Calculated properties

crystal, case, functional, remark, result
"F/NH-terminated β-Si₃N₄(0001) (6.0 F/nm², 6.0 NH/nm²)", "etch step (*N)2(*NH)SiF + HF(g) + NH3(g) → (*N)(*NH)SiF2 + *NH + NH3(g) (HF breaking the Si-N back bond (to *N), with NH3 as the proton's relay), simulation box with 1.50 nm² in-plane area", r2SCAN+rVV10, this method missed its lab check on barriers; a better way to the gas may need less, "overall reaction barrier, taken as the greatest climb from any state to a later one on the energy profile including desorption 1.28 eV"
ZnF₂ (110) with one ZnF₂ unit added, "ligand transfer F* + Sn(acac)2 → acac* + SnF(acac), which hands acac to the added Zn atom (originally bonded to 5 F), periodic surface cell, 1.65 nm² in area", rev-vdW-DF2//r2SCAN+rVV10, r2SCAN+rVV10 missed its lab check on barriers; a higher saddle may lie on the way; a lower path may exist; a more strongly bound state lies off this path; the saddle covers only a later part of the step, "effective barrier including desorption, defined as the largest rise from any state to a later state 0.80 eV"
α-cristobalite SiO₂(101) with 4.9 Q3 silanols (single Si-OH) per nm², "reaction O-Ru(C5H5)(CO)2* + H2O → O-Ru(OH)(CO)2* + CpH (co-reactant's ligand exchange; following O-H* + RuCpEt(CO)2 → O-Ru(C5H5)(CO)2* + C2H6; the grafted Ru is bonded to one O of the surface), slab model with a 1.63 nm² lateral cell", HSE06-D3(BJ)//r2SCAN+rVV10, "r2SCAN+rVV10 missed its lab check on barriers; the path ends above the lowest product, and the step's own rise may be far lower", "energetic span of the reaction path, desorption included (largest rise from any state to a later one) 3.13 eV"
LiF(100) surface, "ligand transfer F* + PCl3 → Cl* + PFCl2, which hands Cl to a top Li atom (originally bonded to 5 F), periodic surface cell, 1.18 nm² in area", ωB97M-V//r2SCAN+rVV10, r2SCAN+rVV10 missed its lab check on barriers; the product has a lower form; the products lie above the transition state; the saddle covers only part of the step, "effective barrier including desorption, defined as the largest rise from any state to a later state 1.99 eV"
m-HfO₂(1̄11) fluorinated to 18.3 F per nm², "ligand transfer F* + Al(CH3)3 → CH3* + AlF(CH3)2, which hands CH3 to a top Hf atom (originally bonded to 5 F and 3 O), periodic surface cell, 1.31 nm² in area", RPBE//r2SCAN+rVV10, "r2SCAN+rVV10 missed its lab check on barriers; a higher saddle may lie on the way; a more strongly bound state lies off this path; the starting site has a lower form; the surface is metastable, as it has a lower form", "effective barrier including desorption, defined as the largest rise from any state to a later state 1.17 eV"
inward hopping of H at the Si termination of Mo₃Si(110), "10.3 hydrogen adatoms per square nanometer (7 per cell), all left on the surface but the most weakly bound, which moves from its best buried site no deeper than 2.15 Å to its best site 2.15 to 4.3 Å deep", BEEF-vdW on rescaled rev-vdW-DF2 geometries, not checked against measurements, overall classical barrier height (ZPE excluded) 0.77 eV
in-diffusion of Cl at Mo/Si-terminated tetragonal MoSi₂(110), "areal density 1.9 Cl nm⁻², inward hop from the lowest-energy on-surface site to the lowest-energy site between 2.15 and 4.3 Å deep", BEEF-vdW on rescaled rev-vdW-DF2 geometries, not checked against measurements; a lower route may have been missed; the saddle leads to a state with a displaced host atom, overall classical barrier height (ZPE excluded) 9.95 eV
"hydroxylated wurtzite ZnO(101̄0) with 3.0 terminal OH, 3.0 bridging OH and 3.0 H₂O per nm²", "reaction O-H* + SiH3(NiPr2) → O-SiH3* + HNiPr2 (first ligand exchange), slab model with a 1.34 nm² lateral cell", r2SCAN+rVV10, "this method missed its lab check on barriers; a higher saddle may lie on the way; a lower path may exist; the path ends above the lowest product, and the step's own rise may be far lower; the saddle covers only a later part of the step; the saddle may be that of another motion", "energetic span of the reaction path, desorption included (largest rise from any state to a later one) 0.85 eV"
outward migration of atomic hydrogen at the silicon-terminated (011) surface of PtSi, "axes b < a < c, outward move of the weakest-bound H from an adlayer of 10.1 atoms/nm² (8 per cell), from its most stable site no more than 2.37 Å below the surface to the most stable surface site, other H atoms left on the surface", RPBE on rescaled rev-vdW-DF2 geometries, not checked against measurements, overall classical barrier height (ZPE excluded) 0.27 eV
hydroxylated hexagonal La₂O₃(0001) with a surface OH concentration of 10.0 × 10¹⁴ cm⁻², "reaction OH* + AcOH → OAc* + H2O (surface group's replacement), slab model with a 1.20 nm² lateral cell", RPBE//r2SCAN+rVV10, not checked against measurements; no saddle was found; the product isn't quite the equation's, "energetic span of the reaction path, desorption included (largest rise from any state to a later one) 0.14 eV"
Ta(110) with 0.8 F per nm² on its terrace, "etch step *TaF2 + *F → TaF3(g) (the Ta is an adatom, and takes F from the terrace), 1.23 nm² cell", RPBE//r2SCAN+rVV10, not checked against measurements; a structure isn't fully relaxed, "effective barrier including desorption, defined as the largest rise from any state to a later state 2.89 eV"
H migration toward the Si/Ti-terminated (210) face of TiSi from just beneath it, "axes b < c < a, the most weakly bound atom of an adsorbed layer of 10.3 H atoms/nm² (10 per cell), with the others left on the surface, from its most stable site up to 2.15 Å deep to that on the surface", rev-vdW-DF2, not checked against measurements; the saddle leads to a state with another adatom moved, overall classical barrier height (ZPE excluded) 0.62 eV; zero-point energy (ZPE) contribution to the activation barrier 0 eV; preexponential factor A at 300 °C 9.8e+12 s⁻¹
outward diffusion of F at the Al/Ir-terminated IrAl(110) surface, "the most weakly bound atom of an adsorbed layer of 5.9 F atoms/nm² (3 per cell), with the others left on the surface, from its most stable site up to 2.15 Å deep to that on the surface", RPBE on rescaled rev-vdW-DF2 geometries, "not checked against measurements; a whole plane shifted sideways, so it may depend on the slab's size; the saddle leads to a state with another adatom moved", overall classical barrier height (ZPE excluded) 0.04 eV
outward diffusion of O at the Si-terminated MnP-type RhSi(011) surface, "axes b < a < c, outward move of the weakest-bound O from an adlayer of 5.1 atoms/nm² (4 per cell), from its most stable site no more than 2.15 Å below the surface to the most stable surface site, other O atoms left on the surface", RPBE on rescaled rev-vdW-DF2 geometries, not checked against measurements; the saddle leads to a state with a displaced host atom, overall classical barrier height (ZPE excluded) 0.44 eV
inward diffusion of N at the Si-terminated C49-TiSi₂(021) surface, "axes a < c < b, the most weakly bound atom of an adsorbed layer of 4.9 N atoms/nm² (4 per cell), with the others left on the surface, from its most stable site on the surface to that up to 2.37 Å deep", BEEF-vdW on rescaled rev-vdW-DF2 geometries, not checked against measurements; the real surface would probably be partly covered by its own adatoms, overall classical barrier height (ZPE excluded) 1.46 eV